DFT results

gaseous PF4⁺, singlet, cation of: phosphorus tetrafluoride by ωB97X-D3(BJ) → Hirshfeld charge on P 0.88 e, Hirshfeld (stockholder) charge of each F atom 0.03 e
gaseous PPhCl2⁻, doublet, anion of: dichloro(phenyl)phosphine by ωB97X-D3(BJ) → Hirshfeld charge on P 0.08 e, Hirshfeld charge on the phenyl ligand -0.27 e, Hirshfeld (stockholder) charge of each Cl atom -0.40 e, Hirshfeld spin density on P 0.76, Hirshfeld spin population on the phenyl ligand 0.12, Hirshfeld spin density on each chlorine atom 0.06